Computed values

Formula; Space group; Method; Result
Dy4O5S; P-3m1; r2SCAN; E_form -3.7 eV/atom
Hg4SeS3; Pmn21; r²SCANh; "calculated minimum direct band gap 0.24 eV; mass density 7.61 g/cm3; energy relative to the most stable decomposition products 24 meV atom⁻¹"